[HSE06 on r2SCAN geometries] amorphous In-Ga oxide (In:Ga = 1:1), O atom (bonded to 2 In and 1 Ga; 3.68 Å from the defect) at interstitial H (charge +1; as a hydroxyl; nearest metals In at 2.7 Å, In at 2.7 Å, In at 2.7 Å, Ga at 3.0 Å and In at 3.3 Å) (remark: such values missed their lab check; a learned potential made the glass): electric quadrupole coupling constant C_Q of the O-17 nucleus = 4.61 MHz
[HSE06 on r2SCAN geometries] low-density amorphous structure of InGaZnO4 at 5.24 grams per cubic centimetre, Ga atom (with a share of the trapped electrons; neighbours O at 1.91, 1.93 and 1.94 Å; nearest metal Zn at 2.57 Å; 1.86 Å from the defect) at an O vacancy (charge 0; the missing O was bonded to 1 In, 2 Ga and 1 Zn; nearest metals Zn at 1.7 Å, Ga at 1.8 Å, Ga at 1.9 Å, In at 2.5 Å and Zn at 3.7 Å) (remark: such values missed their lab check; a learned potential made the glass): ⁷¹Ga quadrupolar coupling constant C_Q = -17.8 MHz, electric-field-gradient (EFG) asymmetry η = 0.69
[harmonic transition-state theory on r2SCAN+rVV10//rev-vdW-DF2] reaction Ru(EtCp)2* + H* → Ru(EtCp)* + EtCpH* on Ru(0001) precovered with 5.0 H per nm², 1.59 nm² cell, EtCpH: 1-ethylcyclopentadiene (remark: the same calculation in rev-vdW-DF2 missed its lab check on clean surfaces' barriers; the search may have missed a lower arrangement of the layer; only an estimate, as no saddle converged; may be too fast, as any rise to the separated fragments isn't counted): log10 of the forward rate constant in site⁻¹ s⁻¹ at 200 °C and unit coverages = -8.7, log10 of the forward rate constant in site⁻¹ s⁻¹ at 300 °C and unit coverages = -5.0, log10 of the forward rate constant in site⁻¹ s⁻¹ at 400 °C and unit coverages = -2.4
[r2SCAN ΔSCF on r2SCAN+rVV10 geometries] amorphous HfO2 with 6.7 OH groups/nm², Hf atom (bonded to 4 I, and to 2 O of the surface) of intact adsorbed HfI4, adsorbate coverage of 0.84 per nm² (remark: its lab check passed, but had no case like this; one small patch, and a learned potential made the glass; less sure for a transition metal in a compound): Hf 4f7/2 binding energy shift relative to the substrate peak = 0.86 eV, ΔBE_initial(Hf 4f7/2) vs. substrate peak = 1.25 eV, final-state (screening) contribution to the Hf 4f7/2 binding energy shift from the substrate line = -0.39 eV
[rev-vdW-DF2 on r2SCAN+rVV10 geometries] Si28B6P4O75 glass (a borophosphosilicate with Si, B and P in the atomic proportions 14:3:2), one HCl molecule, lowest-energy interstitial site of one cell, centre 2.67 Å from the nearest pristine host atom, shortest contact with the host H···O 1.48 Å (remark: not checked against measurements; the glass is a bond-switching model; for the intact gas, which may also react with the glass): solution energy (relative to the free gas, negative if bound) = -0.50 eV
[DFT (r2SCAN)] an extra Cu atom in amorphous Si3N4, charge +1, mean over cells (remark: a learned potential made the glass; the guest binds to a flaw of the glass in some cells): atoms-in-molecules charge of Cu in the pre-migration state = 0.60 e, N↑ − N↓ in the initial state of migration = 0 μB, NN distance of Cu (initial state, IS, of the migration path) = 1.92 Å, elastic strain energy of the glass network at the start of migration = 0.53 eV
[DFT (r2SCAN)] amorphous In-Ga-Zn oxide (In:Ga:Zn = 2:1:1), O atom (bonded to 1 In, 1 Ga and 2 Zn; 2.26 Å from the defect) at an O vacancy (charge +2; the missing O was bonded to 3 In; nearest metals In at 2.2 Å, In at 2.5 Å, Ga at 2.7 Å, Zn at 2.7 Å and Zn at 2.8 Å) (remark: such values missed their lab check; a learned potential made the glass; includes a lasting rearrangement of the glass; the sign means little, as η is near 1): electric quadrupole coupling constant C_Q of the O-17 nucleus = -2.92 MHz, electric-field-gradient (EFG) asymmetry η = 0.97
[LAK on r2SCAN geometries] amorphous mixed oxide of indium, gallium and zinc in the atomic proportions 1:3:6, O atom (bonded to 1 Ga and 3 Zn; 3.53 Å from the defect) at an O vacancy holding two H (charge +2; as one H on metal and a hydroxyl; the missing O was bonded to 1 Ga and 3 Zn; nearest metals Ga at 1.7 Å, Zn at 2.0 Å, Zn at 2.1 Å, Zn at 2.4 Å and Ga at 3.3 Å) (remark: such values missed their lab check; a learned potential made the glass; includes a lasting rearrangement of the glass): electric quadrupole coupling constant C_Q of the O-17 nucleus = 1.95 MHz
[r2SCAN+rVV10 on rev-vdW-DF2 geometries] pristine (110) facet of Mo, ordered monolayer of the thiol C12H26S (R-SH → RS* + ½ H2, R = dodecyl), 4.09 × 10¹⁴ molecules/cm², 2 per cell (remark: not checked against measurements): per-molecule reaction energy ΔE_r (from the uncoated surface and gaseous reactant, ΔE_r < 0 favorable) = -3.62 eV, bare-surface work function Φ_0 = 4.77 eV
[r2SCAN ΔSCF on r2SCAN+rVV10 geometries] Si(100)(2×1) with 0.5 ML OH and 0.5 ML H paired on each dimer, with OH confined to one side of the row, O atom (in CO2; bonded to C, and to Si of the surface) of reacted CO2 (inserted into a surface Si-Si bond), adsorbate coverage of 0.85 per nm² (remark: other products may be lower): O 1s binding energy (referenced to the vacuum level of the adsorbate-free surface, calibrated to one measured line) = 536.61 eV
[r2SCAN on HSE06 geometries] rutile SnO2, V(Sn) center, charge -2, spin 1, about Ci symmetry, nucleus: Sn with 6 O at 2.02 to 2.08 Å, 2.07 Å from the atom with the most spin, mean of 2 alike (remark: this charge is never the stable one): Voronoi spin population of the atom = -0.007 electrons
[hybrid DFT (HSE06)] wurtzite AlN in P63mc, Sb on Al's site, neutral: on-site spring constant k_min of antimony in the most compliant direction = 19.5 eV/Å², intermediate principal on-site spring constant k_mid of antimony = 20.3 eV/Å², on-site spring constant k_max of antimony in the direction of greatest stiffness = 20.3 eV/Å²
[r2SCAN-D4//ωB97X-D3(BJ)] gaseous FeCl2(CO)2⁺, sextet, cation of: dicarbonyldichloroiron (remark: a ground state's spin is unsure): electronic spin-state splitting E_quartet − E_sextet = -0.03 eV
[PBE0-D3(BJ)//ωB97X-D3(BJ)] gas-phase dissociative electron attachment e⁻ + Rh(EtCp)(CO) → Rh(CO)⁻ + EtCp (remark: not checked against measurements; a ground state's spin is unsure): thermodynamic threshold energy at 0 K = 1.76 eV
[ωB97M(2)//PBE0-D3(BJ)] gas-phase reaction TiH(OEt)3 → Ti(OEt)2 + EtOH (remark: not checked against measurements; the saddle lies below the separated products; the program warned about an electronic state; the products need a change of spin): ΔH‡ (298 K), one step = 238.9 kJ/mol
[RPBE//rev-vdW-DF2] atomic Cl adlayer on Ni(111), 0.85 nm² surface supercell (remark: not checked against measurements; lies above a mixture of thinner and denser layers in rev-vdW-DF2): adlayer formation energy per adsorbate at 11.8/nm², with gas-phase Cl2 as the reference state = -0.70 eV
[LC-ωPBE-D3(BJ)/SMD//B3LYP-D4] cleavage of the Si–O bond by H3PO4 in water for the Si(OH)3-OGe(OH)3 cluster model of oxidized SiGe, associative attack at 1 molar etchant, with 3 more water molecules included explicitly (remark: this method missed its lab check; the change with temperature is unreliable): log10 of the reaction rate per bond in 1/s from the Eyring equation at 80 °C with 1 M etchant = 1.4, log10 of the reaction rate per bond in 1/s from the Eyring equation at 160 °C with 1 M etchant = 1.1
[r2SCAN molecular dynamics] bare RuAl(110), recoil ejection of Al from the surface, kick along the outward normal to the Al atom, which has 6 Al-Ru and 4 Al-Al bonds to the surface and lies 0.01 Å below the highest atom, 1.00 nm² cell at 0 K (remark: not checked against measurements; r2SCAN probably overstates the slab's magnetism): minimum recoil kinetic energy needed to escape the surface = 7.42 eV, E_th(recoil)/E_removal(frozen atoms) = 1.04
[RPBE] Cl2 on O-precovered W(110) (half monolayer, threefold hollows, 2×1 periodicity), coverage 0.88 per nm², reacted: split into 2 × Cl (on W), 1 Cl-Cl bond opened (remark: not checked against measurements): adsorption energy of the reacted state relative to the gas-phase molecule (negative if exothermic) = -3.92 eV
[HSE06 on r2SCAN geometries] amorphous In-Zn mixed oxide with a molar In-to-Zn ratio of 1:3, In atom (neighbours O at 2.11, 2.14, 2.16, 2.17 and 2.30 Å; nearest metal Zn at 3.02 Å; 2.6 Å from the defect) at an O vacancy (charge +1; the missing O was bonded to 1 In and 3 Zn; nearest metals Zn at 1.9 Å, Zn at 2.0 Å, Zn at 2.4 Å, In at 2.6 Å and Zn at 3.1 Å) (remark: not checked against measurements; a learned potential made the glass; it may ionize in a larger cell; this method's Ga and In couplings were 30 to 70% too small in two measured radicals; the isotropic part lacks core polarization; this form is never the stable one in HSE06): ¹¹⁵In hyperfine tensor average (A_xx + A_yy + A_zz)/3 = 147 MHz, smallest-magnitude principal value of the ¹¹⁵In hyperfine tensor = 143 MHz, ¹¹⁵In hyperfine coupling tensor principal component (intermediate in magnitude) = 143 MHz, largest-magnitude eigenvalue of the In-115 hyperfine matrix = 155 MHz
[HSE06 (partly with r2SCAN force constants) + T-matrix and Boltzmann transport] 4H-SiC, Au(Si) center, 4H, Si(h) site, neutral charge state, 3 unpaired electrons, defect concentration 1×10²⁰ cm⁻³ (remark: the same calculation in r2SCAN missed its lab check; leaves out scattering by the defect's spin or reorientation; from a small supercell, whose images affect the defect strongly): κ_L (⊥ c, 300 K) = 148 W/m·K, c-axis lattice thermal conductivity κ_L at 300 K = 130 W/m·K
[optB88-vdW//r2SCAN+rVV10] OH-covered Cu2O(100) (5.6 bridging OH per nm²), a model for native Cu oxide, reaction [C4H9S]* + MoCl5 → Cl* + [C4H9S]MoCl4 at a full inhibitor layer of butanethiol (bound by BuSH + OH* → C4H9S* + H2O; 5.6 per nm²), 1.43 nm² surface unit cell (remark: not checked against measurements; a higher saddle may lie on the way; a surface atom is drawn up, over an unknown barrier; from a constrained structure, not a true saddle; includes a rearrangement of the surface; the adsorbed precursor is ionized, so this holds only at about one per cell; the top may be a constrained point on the way into the layer): activation energy E_a referenced to the adsorbed state = 3.16 eV
[scalar-relativistic MP2] rubidium–hafnium neutral-atom pair in isolation, lowest electronic state found, head-on collision, vs. center-of-mass energy (remark: not checked against measurements; lacks spin-orbit coupling, which matters here): closest-approach distance at 1 eV = 2.582 Å, closest-approach distance at 3 eV = 2.181 Å, closest-approach distance at 10 eV = 1.808 Å, closest-approach distance at 30 eV = 1.505 Å, closest-approach distance at 100 eV = 1.189 Å
[DFT (r2SCAN)] InAs in F-43m, cleavage on the (110) plane, cut between atomic planes 2.16 Å apart, with In and As outermost on both sides: broken-bond density = 7.6 per nm², longitudinal modulus along the plane normal = 102 GPa
[r2SCAN-D4//PBE0-D3(BJ)] gas-phase reaction MoCp(CO)2(NO) → MoCp(CO)(NO) + CO (remark: the same calculation in ωB97M-V missed its lab check; a ground state's spin is unsure): reaction enthalpy at 298 K = 238.6 kJ/mol
[ωB97M-V//r2SCAN+rVV10] amorphous Si3N4 surface with 4.3 NH2 nm⁻² and 4.3 NH nm⁻², reaction N-H* + HfCl4 → N-HfCl3* + HCl at a full inhibitor layer of CF3COOH (bound by CF3COOH + NH2* → C2O2F3* + NH3; 3.4 per nm²), 1.16 nm² surface unit cell (remark: not checked against measurements; from a constrained structure, not a true saddle; its edge-sharing tetrahedra may be unusually reactive; one patch of a glass that a learned potential made; the slab has a lower form): apparent barrier (transition state vs. separated reactants) = 0.28 eV, activation energy E_a referenced to the adsorbed state = 1.51 eV, ΔE_TS, inhibited minus uninhibited surface, each at its best site = 1.61 eV
[r2SCAN+rVV10//rev-vdW-DF2] splitting of an adsorbed O2 molecule into 2 O adatoms on Cl-precovered Rh(111), Cl coverage 6.0 nm⁻², 1.01 nm² surface supercell (remark: the same calculation in rev-vdW-DF2 missed its lab check on clean surfaces' barriers; any barrier to entering the layer is left out; the slab's lower magnetic state isn't used): energy of the activated complex relative to the reactant in the gas phase = -0.82 eV
[detailed balance with unit sticking on rev-vdW-DF2] Al(Me-amd)I2 adsorbed on Al-terminated θ-CuAl2(001), Me-amd: N,N'-dimethylacetamidinate (remark: this method missed its lab check on binding energies): log10(k_d/s⁻¹) for desorption at 200 °C = -0.1, log10(k_d/s⁻¹) for desorption at 300 °C = 3.7, log10(k_d/s⁻¹) for desorption at 400 °C = 6.4
[DFT (r2SCAN)] Cu in Fm-3m, cubic, Re replacing Cu at the peak of the γ-surface path for a 1/2[1-10] displacement on (110) (remark: not checked against measurements): ΔE_seg (site adjacent to the fault plane, nearest position, negative = segregation favored) = 0.251 eV, segregation energy at the lowest-energy site near the fault (negative = bound) = -0.007 eV
[ωB97M-V//ωB97X-D3(BJ) (ωB97X-V for some structures)] reactant complex of the gas-phase abstraction Ru(chd)(CO)3 + OH → Ru(cyclo[CH2CHCHCHCHCH])(CO)3 + H2O, doublet; chd: 1,3-cyclohexadiene (remark: not checked against measurements): H − H(separated reactants) at 298 K = -113.6 kJ/mol
[DFT-LDA] wurtzite GaN with Ca on 8.33% of the cation sites and Si on 8.33% of the cation sites, stress-free, one quasi-random Ga40Ca4Si4N48 cell, single domain (remark: the same calculation in r2SCAN+rVV10 missed its lab check): d33 piezoelectric coefficient = 3.6 pm/V, d31 piezoelectric coefficient = -1.8 pm/V, d15 piezoelectric coefficient = -4.3 pm/V, d33,f of a substrate-clamped film along the c axis = 2.44 pm/V
[scalar-relativistic r2SCAN] tin–tantalum neutral-atom pair in isolation, lowest-lying state found, rV(r)/(Z_1Z_2) in atomic units (remark: not checked against measurements; lacks spin-orbit coupling, which matters here): screening function at r = 1.8 Å = 0.000279, screening function at r = 2 Å = 6.77e-05, screening function at r = 2.2 Å = -4.23e-05, screening function at r = 2.4 Å = -9.98e-05